Within SevenNet-0 (machine-learned potential), Ta₃Mn₃Ir₃AlTl₂ (Imm2) is found to have a mean atomic volume of 16.0 Å3/atom.
Within PET-MAD-S 1.6+D3(BJ) (machine-learned potential), Mg3N2 (R-3c) is found to have an isotropic average of the lattice thermal conductivity tensor at 300 K of 16.32 W/mK, a basal-plane (⊥ c) lattice thermal conductivity at T = 300 K of 15.60 W/mK, a c-axis phonon thermal conductivity κ_ph at T = 300 K of 17.77 W/mK and an isotropic average of the lattice thermal conductivity tensor at 300 K in the absence of isotopic disorder of 17.01 W/mK.
Within MACE-MPA-0 (machine-learned potential), BaB2GeO6 (R-3) is found to have a second-order elastic constant C44 of 34.23 GPa, a Poisson's ratio (Voigt–Reuss–Hill average) of 0.296, a speed of sound (longitudinal, polycrystalline) of 6.175 km s⁻¹, a polycrystalline shear wave velocity of 3.322 km s⁻¹ and a Debye temperature from elastic wave velocities of 481.0 K.
ordered Ga₀.₄Al₀.₆P₀.₆As₀.₄ (Imm2) was studied in r²SCAN, where its formation energy from the elements equals -0.61 eV atom⁻¹.
Within PET-MAD-S 1.6 (machine-learned potential), ordered Sc₀.₅In₀.₅N (R-3m) (pressurized to 2 GPa) is found to have an isotropic average of the lattice thermal conductivity tensor at 300 K of 17.19 W/mK, a basal-plane (⊥ c) lattice thermal conductivity at T = 300 K of 18.76 W/mK, a c-axis phonon thermal conductivity κ_ph at T = 300 K of 14.05 W/mK and an isotropic average of the lattice thermal conductivity tensor at 300 K in the absence of isotopic disorder of 17.21 W/mK.
Within PET-MAD-S 1.6 (machine-learned potential), ordered Cs₀.₅Rb₀.₅BrF (I4mm) is found to have a bulk modulus B of 21 GPa.
BaLaZn₂Si₂ (P-3m1) (ε_biax = -2% in the (0001) plane) was studied in HSE06, where its lowest q = 0 optical phonon frequency ν_opt (minus sign if imaginary) equals 74.15 cm^-1.
Within rev-vdW-DF2, ordered HfZrCo₂Zn₀.₅Cd₀.₅ (C2) (remark: doubtful: it includes the strain energy of another functional's geometry) is found to have a formation energy from the elements of -0.32 eV atom⁻¹.
Within r²SCAN, strontium fluorotitanate (R-3m) (ε_biax = -2.25% in the (0001) plane) is found to have a strain perpendicular to the (0001) plane of 1.248 %.
Pd₃In (Pm-3m) (+0.8% axial strain in the [110] direction) was studied in HSEsol, where its calculated energy gap equals 0.00 eV.
Within HSE06, NbAgIn₂ (P4/mmm) is found to have a mean atomic volume of 19.3 Å3/atom.
IrGe (P4/nmm) was studied in PBEsol (remark: doubtful: the cell is unstable against strain in DFT), where its second-order elastic constant C11 equals 170.7 GPa, its second-order elastic constant C12 equals 277.6 GPa, its second-order elastic constant C13 equals 163.2 GPa, its second-order elastic constant C33 equals 314.1 GPa and its second-order elastic constant C44 equals 40.52 GPa.